Computed values

harmonic transition-state theory on r2SCAN+rVV10//rev-vdW-DF2 run on Cl loss from SiCl₃OH* to give SiCl₂OH* and Cl* on the Si-terminated (110) facet of Mo₃Si already carrying 11.8 O adatoms per nm², periodic surface cell of 1.35 square nanometres (remark: the same calculation in rev-vdW-DF2 missed its lab check on clean surfaces' barriers; the surface itself rearranges; the layer rearranges into a lower form than its reference; the layer has a lower arrangement that the search missed) finished: log10 of the backward rate constant in s⁻¹ (300 °C, per site at unit coverages) = 1.3
r2SCAN+rVV10 run on PtSSe-on-HfS₂ bilayer with the PtSSe layer ordered Se-Pt-S upward, in the intermediate stacking midway between AbC AcB and AbC BaC, registry given bottom first, anions in caps, strained to a shared lattice constant a (remark: not checked against measurements) finished: energy relative to AbC AcB stacking = 20.93 meV per unit cell, interlayer spacing between the facing atomic planes = 3.242 Å, electrostatic potential step (vacuum above minus below) = -740.5 mV
r²SCAN run on amorphous In-Ga oxide (In:Ga = 1:1), In atom (bonded to 5 O; 3.81 Å from the defect) at an O vacancy (charge 0; the missing O was bonded to 1 In and 2 Ga; nearest metals Ga at 1.4 Å, In at 1.9 Å, Ga at 2.2 Å, In at 3.6 Å and Ga at 3.7 Å) (remark: not checked against measurements; a learned potential made the glass; with the core hole its sign may differ) finished: initial-state In 1s binding-energy shift (relative to its element's mean in the defect-free film) = -0.13 eV, initial-state In 1s binding-energy shift (relative to the same atom without the defect) = 0.07 eV
optB88-vdW//rev-vdW-DF2 run on atomic Cl adsorbed on Si-terminated tetragonal MoSi2(112) precovered with 3.6 (Cp) per nm², 1.65 nm² cell (remark: the same calculation in rev-vdW-DF2 missed its lab check on clean surfaces; the search may have missed a lower arrangement of the layer; the clean surface's cell may differ in width) finished: change in adsorption energy from the clean surface (positive if weaker) = 0.32 eV
HSE06 run on a Ga dangling bond (backed by three N) with added O near the interface of SiO2 on the polar faces of Al0.25Ga0.75N, 0.6 Å into the Al0.25Ga0.75N from interface 1, the metal face, (0001), of Al0.25Ga0.75N against SiO2 (remark: one site in one model; the site was built around H, so may be tight; a lower structure may be missing; the passivant doesn't stay bonded at the defect; the defect moves or rebonds away from this site; not checked against measurements) finished: binding energy (positive if bound) relative to a free O atom (charge +1 before and after) = 2.54 eV, binding energy (positive if bound) relative to a free O atom (Fermi level at the VBM of Al0.25Ga0.75N) = 2.54 eV
LAK on r2SCAN geometries run on a-GaZnO (Ga:Zn = 1:1), O atom (bonded to 2 Ga and 1 Zn at 1.84 to 1.91 Å), quenched, defect-free, sample ID 5 (remark: such values missed their lab check; a learned potential made the glass) finished: quadrupole coupling C_Q of ¹⁷O = 5.62 MHz
PBEsol ΔSCF on HSE06 geometries run on SiO2 on 4H-SiC(11-20), Si atom (bonded to 3 C at 1.88 Å and 1 Si at 2.15 Å; bonded to the added Si; 6.8 Å into the 4H-SiC from the interface) at Si on C's site (charge 0; 6.8 Å into the 4H-SiC from the interface) in a stack (remark: atoms' shifts narrowly missed their lab check; one small model of the interface; the frozen core made Si's shifts 12% too large in test molecules) finished: core-level Si 2p binding-energy shift (relative to the mean line inside the 4H-SiC without the defect) = -0.63 eV, initial-state part of the Si 2p shift (relative to the mean line inside the 4H-SiC without the defect) = -0.46 eV, final-state (screening) part of the Si 2p shift (relative to the mean line inside the 4H-SiC without the defect) = -0.17 eV
PBE0-D3(BJ)/SMD//B3LYP-D4 run on aqueous oxidation of the Si-H bond of Si(OSiH₃)₃-H (a cluster model of silicon's native oxide) by H₂SO₅, 3 more explicit waters, c(etchant) = 1 mol/L, etchant preassembled, oxidation in multiple steps (remark: this method missed its lab check; a structure keeps a stray imaginary mode) finished: Gibbs energy of the first transition state relative to the separated reactants (Si-O forms and 2 H transfers, 25 °C) = 90.4 kJ/mol
r2SCAN+rVV10 run on ZrSSe stacked AbC AcB on a SnSe₂ layer, its Se side down and S side up (Se-Zr-S), registry given bottom first, anions in caps, strained to a shared lattice constant a (remark: not checked against measurements) finished: interlayer spacing between the facing atomic planes = 3.203 Å, electrostatic potential step (vacuum above minus below) = 114.7 mV, interlayer shear mode of rigid layers = 12.9 cm-1, interlayer breathing mode of rigid layers = 29.8 cm-1, electron transfer from the lower layer to the upper = -0.97 ×10¹² cm⁻²
r2SCAN+rVV10 run on a shorted capacitor of wurtzite Al0.67Sc0.33N (0001) between Ti-ended TiN(111) electrodes, 8 cation planes thick, ordered alloy with zigzag chains of the rarer cation, rock-salt TiN strained to fit the film, abrupt single-domain model, with Sc in place of all the outermost cations at its top interface, polarized toward the top interface, at the interface that the polarization points away from (remark: not checked against measurements; the electrode is strained by up to 5.6%) finished: areal density of contacts from the film's Sc to the electrode's Ti = 14.5 per nm², shortest length of contacts from the film's Sc to the electrode's Ti = 2.69 Å, mean length of contacts from the film's Sc to the electrode's Ti = 3.18 Å
r2SCAN+rVV10 run on OH-terminated α-cristobalite SiO₂(101) with 4.9 single Si-OH groups per nm², band of the antisymmetric deformation of CH3 bonded to C (4 modes per cell) at the reacting site after the step O-HfCl3* + iPrOH → O-HfCl2(OiPr)* + HCl (earlier: HfCl4 binds at O-H and loses Cl as HCl), slab model with a cell area of 1.6 nm² (remark: not checked against measurements; the product may have lower forms) finished: infrared intensity (per cell, field normal to the surface) = 7.5 km/mol
r2SCAN-D4/SMD//B3LYP-D4 run on cleavage of the W–O bond by H₂O₂ (O–O bond retained) in water for the WO₂(OH)-OWO₂OH cluster model of WO₃, 3 extra explicit H2O, [etchant] = 1 M, incoming ligand coordinates to the metal first (remark: this method missed its lab check; includes the metal's uptake of water; the metal may hold too few waters; forms with a further bridge, which can be much lower, were left out) finished: Gibbs energy of the third intermediate relative to the separated reactants (with the bond whole and a new group other than water on the metal, 25 °C) = -68.6 kJ/mol, Gibbs energy of the fourth transition state relative to the separated reactants (H transfer, 25 °C) = -19.6 kJ/mol, Gibbs energy of the fourth intermediate relative to the separated reactants (with the bond whole and a new group other than water on the metal, 25 °C) = -49.6 kJ/mol, Gibbs energy of the fifth transition state relative to the separated reactants (W-O breaks, 25 °C) = -30.3 kJ/mol, Gibbs energy of the product complex relative to the separated reactants (25 °C) = -37.5 kJ/mol
G0W0@ωB97X-D3(BJ)//ωB97X-D3(BJ) run on gaseous BHMe, name: hydrido(methyl)boron (remark: not checked against measurements) finished: binding energy of occupied level 1 (counted from the highest, with levels of like energy grouped) = 8.2 eV, binding energy of occupied level 2 (counted from the highest, with levels of like energy grouped) = 12.7 eV, binding energy of occupied level 3 (counted from the highest, with levels of like energy grouped) = 13.0 eV, binding energy of occupied level 4 (counted from the highest, with levels of like energy grouped) = 14.6 eV, binding energy of occupied level 5 (counted from the highest, with levels of like energy grouped) = 14.9 eV, binding energy of occupied level 6 (counted from the highest, with levels of like energy grouped) = 16.0 eV
r2SCAN+rVV10 run on w-ZnS:Cd with Cd at 8.33% of cation sites, zero pressure, one Zn₄₄Cd₄S₄₈ SQS, single-domain state (remark: not checked against measurements) finished: elastic constant C11 = 124 GPa, elastic constant C12 = 61 GPa, elastic constant C13 = 48 GPa, elastic constant C33 = 148 GPa, elastic constant C44 = 27 GPa
RPBE//r2SCAN+rVV10 run on GaF₃(011̄2) slab at its fivefold-coordinated site, ligand transfer F* + AlH(CH3)2 → H* + AlF(CH3)2, which hands H to a top Ga atom (originally bonded to 5 F), in-plane supercell area: 2.01 nm2 (remark: not checked against measurements) finished: adsorption energy before reaction (negative if bound) = -1.75 eV, reaction energy (from the separated reactants to the separated products) = -0.96 eV, reaction energy (from the separated reactants to the adsorbed products, before desorption) = -1.46 eV, desorption energy of the gaseous product = 0.50 eV
PBEsol ΔSCF on r2SCAN geometries run on ordered Hf₀.₅Zr₀.₅O₂ in Pc, no. 7, gallium-titanium pair (Ga(Hf)–Ti(Hf)), polar orthorhombic phase, Hf and Zr in alternate (001) planes, charge -1, atom: Ti with 7 O at 1.80 to 2.46 Å, part of the defect (remark: such values missed their lab check, which had only other elements) finished: core-level Ti 2p binding-energy shift (relative to Ti on Hf's site at charge 0) = -0.36 eV